DFT results

Task: estimate the r2SCAN with independent particles and G0W0's gap, at long wavelengths result for triclinic Na₂(BF₄)(BH₄) (P1, #1) (gap: G0W0, wavelength: 157, thickness: 500).
Answer: long-wave refractive index by independent particles 1.37 and long-wave birefringence by independent particles 0.011

Task: estimate the r2SCAN with independent particles and HSE06's gap, at long wavelengths result for orthorhombic NaSbSCl₂ (Cmcm, #63) (gap: HSE06, wavelength: 589, thickness: 500).
Answer: long-wave refractive index by independent particles 1.92 and long-wave birefringence by independent particles 0.209

Q: What does r2SCAN+D4 with independent particles and HSE06's gap, at long wavelengths give for monoclinic Cu₂Ga₃Se₄Br₃ (Pm, #6) (gap: HSE06, wavelength: 589, thickness: 500)?
A: The long-wave refractive index by independent particles is 2.26 and the long-wave birefringence by independent particles is 0.098.

Task: estimate the r2SCAN+rVV10 with independent particles and HSE06's gap, at long wavelengths result for tetragonal KLiBe₂F₆ (I4, #79) (gap: HSE06, wavelength: 589, thickness: 500).
Answer: long-wave refractive index by independent particles 1.31 and long-wave birefringence by independent particles 0.003

Task: estimate the r2SCAN with independent particles and G0W0's gap, at long wavelengths result for monoclinic LiTaMoO₆ (P2₁/c, #14) (gap: G0W0, wavelength: 285, thickness: 500).
Answer: long-wave refractive index by independent particles 2.35 and long-wave birefringence by independent particles 0.033

Task: estimate the r2SCAN+rVV10 with independent particles and HSE06's gap, at long wavelengths result for Li2BeO2 (P-3m1) (gap: HSE06, wavelength: 589, thickness: 500).
Answer: long-wave refractive index by independent particles 1.74 and long-wave birefringence by independent particles 0.027

Task: estimate the r2SCAN+rVV10 with independent particles and HSE06's gap, at long wavelengths result for monoclinic Li₄MoO₅ (Cc, #9) (gap: HSE06, wavelength: 1550, thickness: 500).
Answer: long-wave refractive index by independent particles 2.16 and long-wave birefringence by independent particles 0.144

Task: estimate the r2SCAN+D4 with independent particles and HSE06's gap, at long wavelengths result for trigonal LiP (P3₂21, #154) (gap: HSE06, wavelength: 589, thickness: 500).
Answer: long-wave refractive index by independent particles 3.44 and long-wave birefringence by independent particles 0.838

Task: estimate the r2SCAN+rVV10 with independent particles and HSE06's gap, at long wavelengths result for YScCl3 (C2/m) (gap: HSE06, wavelength: 1550, thickness: 500).
Answer: long-wave refractive index by independent particles 2.75 and long-wave birefringence by independent particles 0.211

Task: estimate the r2SCAN with independent particles and G0W0's gap, at long wavelengths result for tetragonal KGa₅Sn₈O₁₆ (I4̄, #82) (gap: G0W0, wavelength: 589, thickness: 500).
Answer: long-wave refractive index by independent particles 1.81 and long-wave birefringence by independent particles 0.003

Q: What does r2SCAN with independent particles and HSE06's gap, at long wavelengths give for orthorhombic Rb₂TiO₃ (Cmcm, #63) (gap: HSE06, wavelength: 589, thickness: 500)?
A: The long-wave refractive index by independent particles is 1.80 and the long-wave birefringence by independent particles is 0.061.

Q: What does r2SCAN with independent particles and HSE06's gap, at long wavelengths give for orthorhombic K₂SnO₃ (Pnma, #62) (gap: HSE06, wavelength: 589, thickness: 500)?
A: The long-wave refractive index by independent particles is 1.71 and the long-wave birefringence by independent particles is 0.034.